First-principles data

transition-state theory on ωB97M-V//r2SCAN+rVV10 (no better than guessing on published processes) run on amorphous Si₃N₄ surface with 4.3 NH₂ and 4.3 NH groups per nm², as against an amorphous SiO₂ surface with 4.1 OH groups per nm², initial uptake of dicarbonyl(methylcyclopentadienyl)(nitrosyl)molybdenum with no inhibitor, precursor partial pressure 10 Pa (remark: r2SCAN+rVV10 missed its lab check on sticking probabilities; first steps on ideal surfaces, not a film's selectivity; one patch of a glass that a learned potential made; the slab has a lower form; this approach missed its lab check on selectivity) finished: log10(R_Si₃N₄/R_SiO₂) for uptake at 150 °C = 3.7, log10(R_Si₃N₄/R_SiO₂) for uptake at 250 °C = 3.1, log10(R_Si₃N₄/R_SiO₂) for uptake at 350 °C = 2.6